crystal & case & method & remark & initial-state In 1s binding-energy shift (relative to its element's mean in the defect-free film) [eV] & initial-state In 1s binding-energy shift (relative to the same atom without the defect) [eV] \\
\hline
amorphous In-Ga oxide (In:Ga = 1:1) & In atom (bonded to 5 O; 2.13 Å from the defect) at an O vacancy (charge +2; the missing O was bonded to 2 In and 1 Ga; nearest metals In at 2.1 Å, In at 2.7 Å, Ga at 3.0 Å, Ga at 3.0 Å and Ga at 3.2 Å) & DFT-r2SCAN & not checked against measurements; a learned potential made the glass; includes a lasting rearrangement of the glass; without the cell's charged background, about 0.2 eV higher per unit of positive charge; with the core hole its sign may differ & 0.13 & -0.03 \\
a-In-Ga-O (cation ratio In:Ga = 2:1) & In atom (with a share of the trapped electrons; neighbours O at 2.17, 2.19, 2.24 and 2.30 Å; nearest metal In at 2.86 Å; 5.88 Å from the defect) at interstitial H (charge -1; as a hydroxyl; nearest metals In at 2.6 Å, In at 2.6 Å, In at 2.8 Å, In at 2.9 Å and In at 3.3 Å) & DFT-r2SCAN & not checked against measurements; a learned potential made the glass; metals trap two of the electrons, and in HSE06 such forms are almost never as stable as charge +1; without the cell's charged background, about 0.2 eV higher per unit of positive charge; with the core hole its sign may differ & 0.21 & 0.07 \\
a-In-Zn-O (cation ratio In:Zn = 1:2) & In atom (bonded to 4 O and 2 H; to 4 O without the defect; 1.82 Å from the defect) at an O vacancy holding two H (charge 0; as two H on metals; the missing O was bonded to 1 In and 3 Zn; nearest metals Zn at 1.8 Å, In at 1.8 Å, Zn at 2.2 Å, Zn at 2.7 Å and In at 3.2 Å) & DFT-r2SCAN & not checked against measurements; a learned potential made the glass; with the core hole its sign may differ & 0.11 & -0.28 \\
amorphous multicomponent oxide with In, Ga and Zn cations in a mole ratio of 3:1:1 & In atom (bonded to 6 O; 3.39 Å from the defect) at an O vacancy (charge 0; the missing O was bonded to 1 In and 2 Ga; nearest metals In at 1.5 Å, Ga at 1.6 Å, Ga at 2.4 Å, Zn at 2.7 Å and In at 3.4 Å) & DFT-r2SCAN & not checked against measurements; a learned potential made the glass; with the core hole its sign may differ & 0.12 & 0.10 \\
a-In-Ga-O (cation ratio In:Ga = 3:1) & In atom (bonded to 5 O; 3.69 Å from the defect) at an O vacancy (charge 0; the missing O was bonded to 4 In; nearest metals In at 1.5 Å, In at 2.2 Å, In at 2.2 Å, In at 2.5 Å and In at 3.7 Å) & DFT-r2SCAN & not checked against measurements; a learned potential made the glass; with the core hole its sign may differ & 0.54 & 0.15 \\
a-In-Ga-O (cation ratio In:Ga = 1:2) & In atom (bonded to 6 O; to 5 O without the defect; 2.28 Å from the defect) at an O vacancy holding two H (charge +2; as one H on metal and a hydroxyl; the missing O was bonded to 2 In and 1 Ga; nearest metals Ga at 1.9 Å, In at 2.3 Å, In at 2.4 Å, In at 3.4 Å and Ga at 3.5 Å) & DFT-r2SCAN & not checked against measurements; a learned potential made the glass; includes a lasting rearrangement of the glass; without the cell's charged background, about 0.2 eV higher per unit of positive charge; with the core hole its sign may differ & 0.43 & 0.43 \\
amorphous multicomponent oxide with In, Ga and Zn cations in a mole ratio of 10:1:1 & In atom (bonded to 5 O; to 6 O without the defect; 2.48 Å from the defect) at an O vacancy (charge +2; the missing O was bonded to 4 In; nearest metals In at 2.3 Å, In at 2.5 Å, In at 2.5 Å, In at 3.1 Å and In at 3.6 Å) & DFT-r2SCAN & not checked against measurements; a learned potential made the glass; without the cell's charged background, about 0.2 eV higher per unit of positive charge; with the core hole its sign may differ & 0.27 & 0.39 \\
amorphous multicomponent oxide with In, Ga and Zn cations in a mole ratio of 5:1:3 & In atom (bonded to 5 O and 1 H; to 6 O without the defect; 1.89 Å from the defect) at interstitial H (charge -1; as H on metal; nearest metals Zn at 1.7 Å, In at 1.9 Å, Zn at 2.5 Å, Ga at 2.9 Å and In at 3.2 Å) & DFT-r2SCAN & not checked against measurements; a learned potential made the glass; usually not the lowest form at this charge; without the cell's charged background, about 0.2 eV higher per unit of positive charge; with the core hole its sign may differ & 0.32 & -0.13 \\
In$_2$O$_3$ (amorphous) & In atom (bonded to 6 O; 2.15 Å from the defect) at an O vacancy (charge +2; the missing O was bonded to 4 In; nearest metals In at 2.1 Å, In at 2.3 Å, In at 2.6 Å, In at 2.7 Å and In at 3.3 Å) & DFT-r2SCAN & not checked against measurements; a learned potential made the glass; without the cell's charged background, about 0.2 eV higher per unit of positive charge; with the core hole its sign may differ & 0.56 & 0.56 \\
amorphous In-Zn oxide (In:Zn = 2:1) & In atom (with a share of the trapped electrons; neighbours O at 2.09, 2.14, 2.17 and 2.31 Å; nearest metal In at 2.83 Å; 2.7 Å from the defect) at interstitial H (charge -1; as a hydroxyl; nearest metals Zn at 2.4 Å, In at 2.6 Å, In at 2.7 Å, Zn at 2.8 Å and In at 2.9 Å) & DFT-r2SCAN & not checked against measurements; a learned potential made the glass; it may ionize in a larger cell; metals trap two of the electrons, and in HSE06 such forms are almost never as stable as charge +1; includes a lasting rearrangement of the glass; without the cell's charged background, about 0.2 eV higher per unit of positive charge; with the core hole its sign may differ & 0.33 & 0.57 \\
amorphous multicomponent oxide with In, Ga and Zn cations in a mole ratio of 2:3:1 & In atom (bonded to 5 O; 2.52 Å from the defect) at interstitial H (charge +1; as a hydroxyl; nearest metals In at 2.5 Å, In at 2.6 Å, In at 2.8 Å, In at 2.9 Å and Ga at 3.1 Å) & DFT-r2SCAN & not checked against measurements; a learned potential made the glass; without the cell's charged background, about 0.2 eV higher per unit of positive charge; with the core hole its sign may differ & 0.44 & 0.32 \\
amorphous In-Ga-Zn oxide (In:Ga:Zn = 4:1:1) & In atom (bonded to 6 O; 2.68 Å from the defect) at interstitial H (charge -1; as a hydroxyl; nearest metals In at 2.6 Å, In at 2.6 Å, In at 2.7 Å, Ga at 3.1 Å and In at 3.1 Å) & DFT-r2SCAN & not checked against measurements; a learned potential made the glass; metals trap two of the electrons, and in HSE06 such forms are almost never as stable as charge +1; includes a lasting rearrangement of the glass; without the cell's charged background, about 0.2 eV higher per unit of positive charge; with the core hole its sign may differ & -0.01 & 0.17 \\
a-In-Zn-O (cation ratio In:Zn = 5:1) & In atom (bonded to 5 O; 3.90 Å from the defect) at an O vacancy (charge +2; the missing O was bonded to 2 In and 1 Zn; nearest metals Zn at 2.1 Å, In at 2.5 Å, In at 2.5 Å, Zn at 2.6 Å and In at 3.4 Å) & DFT-r2SCAN & not checked against measurements; a learned potential made the glass; without the cell's charged background, about 0.2 eV higher per unit of positive charge; with the core hole its sign may differ & -0.01 & 0.11 \\
a-In-Zn-O (cation ratio In:Zn = 1:3) & In atom (bonded to 5 O; 3.65 Å from the defect) at an O vacancy (charge +2; the missing O was bonded to 1 In and 4 Zn; nearest metals Zn at 2.0 Å, Zn at 2.1 Å, Zn at 2.3 Å, In at 2.4 Å and Zn at 3.0 Å) & DFT-r2SCAN & not checked against measurements; a learned potential made the glass; includes a lasting rearrangement of the glass; without the cell's charged background, about 0.2 eV higher per unit of positive charge; with the core hole its sign may differ & 0.01 & -0.36 \\
amorphous In-Ga-Zn oxide (In:Ga:Zn = 4:2:3) & In atom (bonded to 5 O; to 6 O without the defect; 2.58 Å from the defect) at an O vacancy (charge +2; the missing O was bonded to 4 In; nearest metals In at 2.3 Å, In at 2.5 Å, In at 2.6 Å, Zn at 3.2 Å and In at 3.4 Å) & DFT-r2SCAN & not checked against measurements; a learned potential made the glass; without the cell's charged background, about 0.2 eV higher per unit of positive charge; with the core hole its sign may differ & -0.35 & 0.29 \\
amorphous InGaZnO4 & In atom (neighbours O at 2.00, 2.13 and 2.15 Å; H at 1.73 Å; nearest metal Zn at 3.29 Å; 1.73 Å from the defect) at an O vacancy with one H 3.5 Å away (charge -1; as H on metal; the missing O was bonded to 3 In and 1 Zn; the metals nearest to the vacant site are Zn at 1.5 Å, Zn at 1.7 Å, Zn at 1.8 Å, Zn at 2.4 Å and Zn at 3.2 Å) & DFT-r2SCAN & not checked against measurements; a learned potential made the glass; metals trap two of the electrons, and in HSE06 such forms are almost never as stable as charge +1; includes a lasting rearrangement of the glass; without the cell's charged background, about 0.2 eV higher per unit of positive charge; with the core hole its sign may differ & 0.01 & 0.09 \\
amorphous In-Ga-Zn oxide (In:Ga:Zn = 3:1:2) & In atom (bonded to 4 O; 3.80 Å from the defect) at an O vacancy with one H 2.1 Å away (charge -1; as H on metal; the missing O was bonded to 3 In; the metals nearest to the vacant site are In at 1.8 Å, In at 2.1 Å, In at 2.5 Å, In at 3.7 Å and In at 3.7 Å) & DFT-r2SCAN & not checked against measurements; a learned potential made the glass; the structure isn't a minimum in HSE06; it may ionize in a larger cell; metals trap two of the electrons, and in HSE06 such forms are almost never as stable as charge +1; without the cell's charged background, about 0.2 eV higher per unit of positive charge; with the core hole its sign may differ & 0.12 & 0.04 \\
amorphous multicomponent oxide with In, Ga and Zn cations in a mole ratio of 1:1:2 & In atom (bonded to 6 O; 3.62 Å from the defect) at interstitial H (charge -1; as a hydroxyl; nearest metals Zn at 2.5 Å, Zn at 2.6 Å, Zn at 2.6 Å, Zn at 2.6 Å and In at 2.7 Å) & DFT-r2SCAN & not checked against measurements; a learned potential made the glass; it may ionize in a larger cell; metals trap two of the electrons, and in HSE06 such forms are almost never as stable as charge +1; includes a lasting rearrangement of the glass; without the cell's charged background, about 0.2 eV higher per unit of positive charge; with the core hole its sign may differ & -0.14 & -0.01 \\
amorphous multicomponent oxide with In, Ga and Zn cations in a mole ratio of 3:2:1 & In atom (bonded to 5 O; to 6 O without the defect; 2.88 Å from the defect) at an O vacancy holding one H (charge -1; as H on metal; the missing O was bonded to 2 In and 2 Ga; nearest metals Ga at 1.7 Å, Ga at 1.9 Å, In at 2.9 Å, In at 3.4 Å and In at 3.4 Å) & DFT-r2SCAN & not checked against measurements; a learned potential made the glass; it may ionize in a larger cell; metals trap two of the electrons, and in HSE06 such forms are almost never as stable as charge +1; includes a lasting rearrangement of the glass; without the cell's charged background, about 0.2 eV higher per unit of positive charge; with the core hole its sign may differ & 0.61 & 0.54 \\
amorphous multicomponent oxide with In, Ga and Zn cations in a mole ratio of 5:1:6 & In atom (bonded to 6 O; 2.55 Å from the defect) at interstitial H (charge +1; as a hydroxyl; nearest metals Zn at 2.4 Å, In at 2.5 Å, In at 2.6 Å, In at 2.7 Å and In at 3.0 Å) & DFT-r2SCAN & not checked against measurements; a learned potential made the glass; the structure isn't a minimum in HSE06; without the cell's charged background, about 0.2 eV higher per unit of positive charge; with the core hole its sign may differ & 0.02 & 0.23 \\
a-In-Zn-O (cation ratio In:Zn = 1:5) & In atom (bonded to 5 O; 3.83 Å from the defect) at an O vacancy (charge +2; the missing O was bonded to 4 Zn; nearest metals Zn at 1.9 Å, Zn at 2.2 Å, Zn at 2.5 Å, Zn at 2.5 Å and Zn at 3.3 Å) & DFT-r2SCAN & not checked against measurements; a learned potential made the glass; without the cell's charged background, about 0.2 eV higher per unit of positive charge; with the core hole its sign may differ & 0.19 & 0.27 \\
amorphous multicomponent oxide with In, Ga and Zn cations in a mole ratio of 1:4:1 & In atom (bonded to 6 O; 3.91 Å from the defect) at an O vacancy holding two H (charge 0; as two H on metals; the missing O was bonded to 2 Ga and 1 Zn; nearest metals Ga at 1.8 Å, Ga at 2.4 Å, Zn at 2.6 Å, Ga at 3.0 Å and Ga at 3.6 Å) & DFT-r2SCAN & not checked against measurements; a learned potential made the glass; includes a lasting rearrangement of the glass; with the core hole its sign may differ & -0.16 & -0.04 \\
amorphous multicomponent oxide with In, Ga and Zn cations in a mole ratio of 2:1:1 & In atom (bonded to 6 O; 3.93 Å from the defect) at an O vacancy (charge +2; the missing O was bonded to 2 In and 1 Ga; nearest metals In at 2.0 Å, In at 2.3 Å, Ga at 2.5 Å, In at 3.1 Å and In at 3.4 Å) & DFT-r2SCAN & not checked against measurements; a learned potential made the glass; includes a lasting rearrangement of the glass; without the cell's charged background, about 0.2 eV higher per unit of positive charge; with the core hole its sign may differ & 0.10 & -0.12 \\
amorphous multicomponent oxide with In, Ga and Zn cations in a mole ratio of 1:3:6 & In atom (bonded to 6 O; 3.45 Å from the defect) at an O vacancy (charge +2; the missing O was bonded to 1 Ga and 3 Zn; nearest metals Zn at 2.0 Å, Zn at 2.0 Å, Ga at 2.2 Å, Zn at 2.8 Å and Ga at 3.0 Å) & DFT-r2SCAN & not checked against measurements; a learned potential made the glass; includes a lasting rearrangement of the glass; without the cell's charged background, about 0.2 eV higher per unit of positive charge; with the core hole its sign may differ & -0.11 & -0.12 \\